Simulation summary

Q: What does GFN1-xTB (tight binding) give for CSi3 (space group P-4m2, No. 115)?
A: The B0 is 129 GPa.

Task: estimate the DFT-PBE result for rock-salt YAs (space group Fm-3m, No. 225).
Answer: B0 76 GPa

Q: What does SevenNet-0 (machine-learned potential) give for ordered Mg0.125Cd0.25Zn0.625S (space group P3m1, No. 156)?
A: The B0 is 62 GPa.

Q: What does PET-OMat-S (machine-learned potential) give for RbMg4ScAs4 (space group P2/m)?
A: The B0 is 47 GPa.